decomposition of surface-bound MoOCl4 to surface-bound MoCl4 and O on Mo(321) with 5.4 coadsorbed Al atoms per nm², 1.11 nm² cell / rev-vdW-DF2 / Mo-O bond length in the transition state (breaking bond) 2.85 angstrom / imaginary frequency of the transition state (magnitude, rigid slab) 55 1/cm / net atomic Bader charges summed over the adsorbate in the transition state -2.95 e / ZPVE correction to the forward barrier height -0.01 eV
Sn on W's site in amorphous W36Si14N50, mean over sites / RPBE on r2SCAN geometries (remark: not checked against measurements; a learned potential made the glass; only 1 site gave a value; sites were chosen for an easy hop of the host's atom) / dopant–vacancy pair binding energy, adjacent W vacancy, positive if attractive 0.36 eV / Ea(vacancy hop) − Ea(W self-hop), from barrier difference minus vacancy binding -0.61 eV
polar Pca2_1 Hf0.5Zr0.5O2(001) slab between the (110) faces of two molybdenum electrodes shorted together, 8 cation planes thick, ordered alloy, bcc Mo strained to fit the film, abrupt single-domain model, polarization counted from cubic fluorite, with Sc in place of all the outermost cations and 1/2 O removed for each outermost cation at its top interface, polarized toward the top interface / RPBE on r2SCAN+rVV10 geometries (remark: not checked against measurements; the film became distorted at an interface) / change in the top electron barrier on going from the stoichiometric to the off-stoichiometric interface -0.63 eV
In-Ga-Zn oxide (amorphous, 1:4:1 metal atomic ratio), Zn atom (bonded to 5 O; 2.60 Å from the defect) at an O vacancy holding one H (charge +1; as H on metal; the missing O was bonded to 3 Ga and 1 Zn; nearest metals Ga at 1.8 Å, Ga at 2.0 Å, Ga at 2.4 Å, Zn at 2.6 Å and Ga at 3.6 Å) / LAK on r2SCAN geometries (remark: such values missed their lab check; a learned potential made the glass) / ⁶⁷Zn C_Q -30.7 MHz
In-Ga-Zn oxide (amorphous, 3:1:1 metal atomic ratio), O atom (bonded to 3 In; 3.32 Å from the defect) at interstitial H (charge -1; as a hydroxyl; nearest metals In at 2.3 Å, Zn at 2.3 Å, Zn at 2.6 Å, In at 2.7 Å and In at 2.8 Å) / r2SCAN (remark: such values missed their lab check; a learned potential made the glass; it may ionize in a larger cell; metals trap two of the electrons, and in HSE06 such forms are almost never as stable as charge +1) / ¹⁷O quadrupole coupling constant (C_Q) 4.85 MHz / asymmetry parameter of the nuclear quadrupole interaction 0.50
gaseous HfEt(NMe2), name: (dimethylamido)(ethyl)hafnium / G0W0@ωB97X-D3(BJ)//ωB97X-D3(BJ) (remark: not checked against measurements; the spin-orbit correction may lower a closed shell slightly too much) / binding energy of occupied level 1 counted down from the HOMO, degenerate levels counted once 6.1 eV / binding energy of occupied level 2 counted down from the HOMO, degenerate levels counted once 8.8 eV / binding energy of occupied level 3 counted down from the HOMO, degenerate levels counted once 9.2 eV / binding energy of occupied level 4 counted down from the HOMO, degenerate levels counted once 11.6 eV / binding energy of occupied level 5 counted down from the HOMO, degenerate levels counted once 12.3 eV / binding energy of occupied level 6 counted down from the HOMO, degenerate levels counted once 12.8 eV
WN in Pm-3m, antimony in an interstitial position (Sb_i) / r2SCAN (remark: not checked against measurements; it pushes an atom of W off its site) / heat of solution of Sb from bulk antimony 5.82 eV
α-cristobalite SiO2(101) with 4.9 single silanols per nm², after adding 2.5 HF per nm², one impact of a neutral 25 eV Ar atom, incident along the normal, aimed at a point 0.1 Å from the highest Si atom, on a line that passes 0.65 Å from F 0.4 Å above the top and 0.10 Å from Si 1.1 Å below the top, slab at 0 K, depths below the host's highest atom, negative above it / r2SCAN molecular dynamics (remark: the total energy wasn't well conserved; one trajectory, not a mean) / kinetic energy (KE) of the bombarding particle after 1.2 fs 25.01 eV / kinetic energy (KE) of the bombarding particle after 7.1 fs 24.85 eV / kinetic energy (KE) of the bombarding particle after 13 fs 23.18 eV / kinetic energy (KE) of the bombarding particle after 20.4 fs 12.82 eV / kinetic energy (KE) of the bombarding particle after 30.8 fs 6.64 eV / kinetic energy (KE) of the bombarding particle after 43.4 fs 3.27 eV
β-Si3N4, aluminum-carbon pair (Al_Si–C_N), in its lowest form at each charge / DD-r2SCAN (remark: the supercell may bias an open shell's anisotropy; not checked against measurements) / lowest of the three principal elastic dipole components, charge +1, Fermi level pinned to the VBM (positive = lattice dilation) -4.4 eV / intermediate principal value of the force dipole tensor (elastic dipole, positive for dilation of the crystal) in the +1 charge state, EF at the valence band top 12.9 eV / P1 in the +1 charge state for EF = Ev (elastic dipole principal values ordered P1 ≥ P2 ≥ P3, positive for dilatation of the crystal) 19.3 eV
reaction Ni(tmeda)Cl2* → Ni(CH3N(CH3)CH2CHN(CH3)CH3)Cl2* + H* on Ni/Si-terminated NiSi(010) (axes b < a < c), tmeda: tetramethylethylenediamine / harmonic transition-state theory on optB88-vdW//rev-vdW-DF2 (remark: the same calculation in rev-vdW-DF2 missed its lab check on barriers; the surface itself rearranges; the path may rise further; a lower path, on which other bonds change too, may exist; it probably has a faster way to split; only an estimate, as no saddle converged; further bonds break past the saddle) / log₁₀ of the forward rate constant kf (s⁻¹) at 200 °C -2.3 / log₁₀ of the forward rate constant kf (s⁻¹) at 300 °C 0.4 / log₁₀ of the forward rate constant kf (s⁻¹) at 400 °C 2.3 / log10(k_rev/s⁻¹) at 300 °C, per site at unit coverages -0.8 / log10 γ at 300 °C, γ = reaction probability per gas-surface collision 0.0
alpha-Al2O3 in R-3c, lanthanum-oxygen pair (La_Al–O_i), charge +1, spin 1/2, about C1 symmetry, nucleus: Al with 6 O at 1.77 to 1.96 Å, 1.78 Å from the atom with the most spin / PBEsol on HSE06 geometries / e²qQ/h of ²⁷Al -10.3 MHz / Voronoi atomic spin population ρ -0.001 electrons
WF6 adsorbed on bare tetragonal W2N(001), of the β-Mo2N type, coverage 0.68 per nm², intact / r2SCAN+rVV10 (remark: partly dissociated, with a bond stretched by over 18%; the surface is metastable, as it has a lower form) / total Bader charge summed over the adsorbate atoms, net of nuclear charge -1.52 e / work function change upon adsorption 0.94 eV